Ga3Al3N5As in Cm was studied in PBE+D4, where its V/N equals 13 Å^3/atom.

Within PW91, a freestanding sheet of carbon (C) (ε_biax = -1.2% in plane) is found to have an E_vac − EF of 4.2 eV.

Within DFT-PBEsol, NbWAl10 in P312 (-1.5% (0001) biaxial strain) is found to have an E_strain of 6.103 meV/atom and an average in-plane stress (tensile positive) of -4.313 GPa.

Within PET-OMat-S+D3(BJ) (machine-learned potential), ordered GaSe0.5S0.5 in P-6m2 is found to have a GH of 20.05 GPa, a Young's modulus E in the Hill approximation of 49.96 GPa, an elastic modulus C11 of 103.0 GPa, an elastic modulus C12 of 26.55 GPa, an elastic modulus C13 of 9.14 GPa and an elastic modulus C33 of 38.53 GPa.